Relaxed structures from a DFT study of Mg on Si's site next to S on O's site in SiO2 (P3221)

They can include metastable forms, forms that only their symmetry keeps from distorting, and reference structures, such as a clean host or a free molecule. Many lattices were held, and may come from another functional. Learned potentials proposed many of the starting structures, and made any amorphous part.

A supercell with the defect (1 Mg, 95 O, 1 S and 47 Si atoms, charge -1, net moment 1 μB), relaxed in HSE06:
144
Lattice="-12.2981 4.2602 0 -2.4596 -12.7805 0 7.3788 4.2602 10.8321" pbc="T T T"
Si -10.92 -2.02 0.026
Si -1.138 -1.945 0.013
Si -8.566 2.321 0.017
Si -6.193 -1.779 0.058
O -4.66 -10.324 0.641
O -2.04 -6.392 0.613
O -12.019 -6.059 0.646
O -7.094 -6.118 0.645
O -9.468 -1.719 0.645
O -4.653 -1.643 0.594
O -12.005 2.579 0.7
O -7.122 2.55 0.688
O -2.185 -11.043 1.145
O -9.558 -6.856 1.107
O -4.583 -6.758 1.14
O -4.668 1.726 1.143
O -11.856 -2.579 1.221
O -2.182 -2.375 1.161
O -9.566 1.774 1.164
O -7.005 -2.218 1.407
Si -3.636 -10.79 1.794
Si -1.039 -6.686 1.827
Si -10.981 -6.542 1.789
Si -6.045 -6.538 1.782
Si -3.67 -2.165 1.754
Si -11.006 2.032 1.841
Si -6.103 2.012 1.818
Si -8.526 -2.143 1.888
O -4.155 -3.569 2.394
O -11.529 -7.866 2.522
O -6.493 -7.921 2.474
O -9.017 -3.558 2.473
O 0.746 -3.61 2.459
O -1.679 0.624 2.47
O -6.664 0.675 2.509
O -1.499 -8.033 2.578
O -3.544 -9.644 2.926
O -1.082 -5.463 2.871
O -10.845 -5.382 2.898
O -5.978 -5.382 2.905
O -3.61 -1.08 2.955
O 1.387 -1.124 3.009
O -5.94 3.132 2.971
O -8.617 -1.03 3.058
Si -2.595 -8.559 3.64
Si -7.452 -8.525 3.62
Si -0.205 -4.306 3.563
Si -9.947 -4.245 3.593
Si -5.053 -4.237 3.556
Si -2.61 -0.012 3.623
Si -7.591 0.052 3.674
Si -9.995 4.275 3.681
O -8.378 -7.368 4.241
O -3.52 -7.36 4.187
O -1.253 -3.242 4.168
O -5.994 -3.131 4.243
O -10.927 -3.163 4.271
O -3.488 1.133 4.334
O 1.346 1.134 4.342
O -8.48 1.186 4.367
O -8.985 -4.87 4.724
O -4.108 -4.876 4.705
O 0.714 -4.935 4.728
O -1.663 -0.706 4.724
O -6.619 -0.631 4.77
O -4.065 3.638 4.79
O -9.062 3.658 4.833
O -1.806 -9.188 4.889
Si -1.189 -2.122 5.332
Si -3.606 -6.257 5.365
Si 1.266 -6.282 5.41
Si -8.489 -6.245 5.397
Si -6.093 -2.014 5.398
Si -8.58 2.294 5.539
Si -3.56 2.27 5.473
Si 1.318 2.263 5.501
O 0.32 -2.043 5.847
O -2.16 -6.043 6.039
O -9.578 -1.744 6.046
O 2.797 2.605 6.018
O -7.047 -6.008 6.075
O -4.65 -1.769 6.069
O -7.102 2.526 6.146
O -2.104 2.501 6.128
O -4.612 -6.761 6.522
O -7.116 -2.538 6.527
O -2.182 -2.536 6.537
O -7.045 6.054 6.531
O 0.271 -6.797 6.572
O -4.606 1.807 6.609
O 2.717 -2.503 6.672
O 0.374 1.76 6.734
Si -1.187 -6.573 7.218
Si -6.041 -6.523 7.223
Si 1.172 -2.428 7.193
Si -8.562 -2.271 7.182
Si -3.614 -2.254 7.207
Si 3.772 1.949 7.168
Si -6.062 2.03 7.265
Si -1.113 2.049 7.33
O 3.191 0.566 7.634
O 0.728 -3.917 7.705
O 3.197 -7.9 7.82
O -1.715 -7.952 7.857
O -4.123 -3.621 7.889
O -6.545 0.628 7.895
O -1.62 0.644 7.921
O -4.084 4.879 7.892
O 3.866 -5.421 8.341
O -3.517 -1.11 8.337
O -1.161 -5.507 8.426
O -5.954 -5.409 8.386
O 0.872 -1.43 8.354
O 3.869 3.048 8.369
O -5.967 3.138 8.433
O -1.129 3.192 8.466
Mg 1.587 0.245 8.591
Si 2.298 -8.558 8.99
Si -0.167 -4.358 8.972
Si -5.068 -4.238 9.039
Si -7.52 -0.019 9.004
Si -2.565 -0.019 9.042
Si -5.013 4.268 9.068
Si -0.19 4.35 9.094
O -1.09 -3.213 9.631
O 3.793 -3.16 9.616
O -6.042 -3.103 9.635
O -1.149 5.553 9.603
O 1.35 -7.443 9.665
O -3.49 1.124 9.698
O 0.887 1.514 9.71
O -5.907 5.427 9.725
O 5.757 3.672 10.134
O 0.776 -4.94 10.152
O -1.687 -0.703 10.198
O -6.617 -0.631 10.196
S 3.519 -0.145 10.185
O -4.108 3.61 10.231
O -4.175 -4.792 10.262
O 0.689 3.964 10.392
Si 1.268 -6.317 10.815
Si -1.148 -2.097 10.789
Si 3.855 -2.098 10.823
Si -6.095 -2.016 10.827
